C6H4N2O7 in #4 was studied in r²SCAN with spin–orbit coupling, where its valence-band spin-splitting energy equals 0.00 meV and its conduction-electron spin splitting equals 0.00 meV.
K2PdBr2Cl4 in #139 was studied in r²SCAN with spin–orbit coupling, where its valence-band spin-splitting energy equals 0.00 meV, its linear-in-k valence-band spin-splitting parameter equals 0.00 eV Å, its conduction-electron spin splitting equals 0.00 meV and its conduction band spin splitting parameter α_c equals 0.00 eV Å.
Within r²SCAN with spin–orbit coupling, C7H11NO7 in #4 is found to have a valence-band spin-splitting energy of 0.00 meV and a conduction-electron spin splitting of 0.00 meV.
Within r²SCAN with spin–orbit coupling, beta-SiBr4 is found to have a valence-band spin-splitting energy of 0.00 meV, a linear-in-k valence-band spin-splitting parameter of 0.00 eV Å, a conduction-electron spin splitting of 0.00 meV and a conduction band spin splitting parameter α_c of 0.00 eV Å.
radium cadmium arsenide (Ra2CdAs2) in #36 was studied in r²SCAN with spin–orbit coupling, where its valence-band spin-splitting energy equals 3 meV, its linear-in-k valence-band spin-splitting parameter equals 0.33 eV Å, its conduction-electron spin splitting equals 2 meV and its conduction band spin splitting parameter α_c equals 0.31 eV Å.
BaPb2(CO3)2F2 in R-3m was studied in r²SCAN with spin–orbit coupling, where its valence-band spin-splitting energy equals 0.00 meV, its linear-in-k valence-band spin-splitting parameter equals 0.00 eV Å, its conduction-electron spin splitting equals 0.00 meV and its conduction band spin splitting parameter α_c equals 0.00 eV Å.
NaTl3Be2Cl8 in P-3m1 was studied in r²SCAN with spin–orbit coupling, where its valence-band spin-splitting energy equals 0.00 meV, its linear-in-k valence-band spin-splitting parameter equals 0.00 eV Å, its conduction-electron spin splitting equals 0.00 meV and its conduction band spin splitting parameter α_c equals 0.00 eV Å.
Within r²SCAN with spin–orbit coupling, K2TeI4Cl2 in C2/m is found to have a valence-band spin-splitting energy of 0.00 meV, a linear-in-k valence-band spin-splitting parameter of 0.00 eV Å, a conduction-electron spin splitting of 0.00 meV and a conduction band spin splitting parameter α_c of 0.00 eV Å.
Within r²SCAN with spin–orbit coupling, barium calcium protactinium nitride (Ba3CaPa2N6) in #12 is found to have a valence-band spin-splitting energy of 0.00 meV, a linear-in-k valence-band spin-splitting parameter of 0.00 eV Å, a conduction-electron spin splitting of 0.00 meV and a conduction band spin splitting parameter α_c of 0.00 eV Å.
Within r²SCAN with spin–orbit coupling, thallium zinc indium chloride (TlZnInCl6) in #149 is found to have a valence-band spin-splitting energy of 3 meV and a conduction-electron spin splitting of 170 meV.
Within r²SCAN with spin–orbit coupling, K2CdI2F2 in #139 is found to have a valence-band spin-splitting energy of 0.00 meV, a linear-in-k valence-band spin-splitting parameter of 0.00 eV Å, a conduction-electron spin splitting of 0.00 meV and a conduction band spin splitting parameter α_c of 0.00 eV Å.
Cs2RbK2ReO6 in #12 was studied in r²SCAN with spin–orbit coupling, where its valence-band spin-splitting energy equals 0.00 meV, its linear-in-k valence-band spin-splitting parameter equals 0.00 eV Å, its conduction-electron spin splitting equals 0.00 meV and its conduction band spin splitting parameter α_c equals 0.00 eV Å.
Within r²SCAN with spin–orbit coupling, La2PdTe3 in Pnma is found to have a valence-band spin-splitting energy of 0.00 meV, a linear-in-k valence-band spin-splitting parameter of 0.00 eV Å, a conduction-electron spin splitting of 0.00 meV and a conduction band spin splitting parameter α_c of 0.00 eV Å.
Within r²SCAN with spin–orbit coupling, cesium lithium cerium selenide (CsLiCeSe3) in #11 is found to have a valence-band spin-splitting energy of 0.00 meV, a linear-in-k valence-band spin-splitting parameter of 0.00 eV Å, a conduction-electron spin splitting of 0.00 meV and a conduction band spin splitting parameter α_c of 0.00 eV Å.
FrIO3 in #160 was studied in r²SCAN with spin–orbit coupling, where its valence-band spin-splitting energy equals 20 meV, its linear-in-k valence-band spin-splitting parameter equals 0.25 eV Å, its conduction-electron spin splitting equals 43 meV and its conduction band spin splitting parameter α_c equals 0.50 eV Å.
Within r²SCAN with spin–orbit coupling, C10H12Se4 in P21/c is found to have a valence-band spin-splitting energy of 0.00 meV, a linear-in-k valence-band spin-splitting parameter of 0.00 eV Å, a conduction-electron spin splitting of 0.00 meV and a conduction band spin splitting parameter α_c of 0.00 eV Å.
ordered Mg0.8Hg0.2S in #160 was studied in r²SCAN with spin–orbit coupling, where its valence-band spin-splitting energy equals 12 meV, its linear-in-k valence-band spin-splitting parameter equals 0.35 eV Å, its conduction-electron spin splitting equals 0.00 meV and its conduction band spin splitting parameter α_c equals 0.08 eV Å.
sodium magnesium thorium telluride (Na2MgThTe4) in #10 was studied in r²SCAN with spin–orbit coupling, where its valence-band spin-splitting energy equals 0.00 meV, its linear-in-k valence-band spin-splitting parameter equals 0.00 eV Å, its conduction-electron spin splitting equals 0.00 meV and its conduction band spin splitting parameter α_c equals 0.00 eV Å.
magnesium tin fluoride (MgSn2F6) in #14 was studied in r²SCAN with spin–orbit coupling, where its valence-band spin-splitting energy equals 0.00 meV, its linear-in-k valence-band spin-splitting parameter equals 0.00 eV Å, its conduction-electron spin splitting equals 0.00 meV and its conduction band spin splitting parameter α_c equals 0.00 eV Å.
Within r²SCAN with spin–orbit coupling, cesium sodium lead bromide (CsNa2Pb2Br7) in #139 is found to have a valence-band spin-splitting energy of 0.00 meV, a linear-in-k valence-band spin-splitting parameter of 0.00 eV Å, a conduction-electron spin splitting of 0.00 meV and a conduction band spin splitting parameter α_c of 0.00 eV Å.
Within r²SCAN with spin–orbit coupling, C26H10N4S4 in #2 is found to have a valence-band spin-splitting energy of 0.00 meV, a linear-in-k valence-band spin-splitting parameter of 0.00 eV Å, a conduction-electron spin splitting of 0.00 meV and a conduction band spin splitting parameter α_c of 0.00 eV Å.
C6H14ClNO3Zn in #2 was studied in r²SCAN with spin–orbit coupling, where its valence-band spin-splitting energy equals 0.00 meV, its linear-in-k valence-band spin-splitting parameter equals 0.00 eV Å, its conduction-electron spin splitting equals 0.00 meV and its conduction band spin splitting parameter α_c equals 0.00 eV Å.
KTl3(SeO3)2 in #164 was studied in r²SCAN with spin–orbit coupling, where its valence-band spin-splitting energy equals 0.00 meV, its linear-in-k valence-band spin-splitting parameter equals 0.00 eV Å, its conduction-electron spin splitting equals 0.00 meV and its conduction band spin splitting parameter α_c equals 0.00 eV Å.
calcium hafnium chloride (CaHfCl6) in #163 was studied in r²SCAN with spin–orbit coupling, where its valence-band spin-splitting energy equals 0.00 meV, its linear-in-k valence-band spin-splitting parameter equals 0.00 eV Å, its conduction-electron spin splitting equals 0.00 meV and its conduction band spin splitting parameter α_c equals 0.00 eV Å.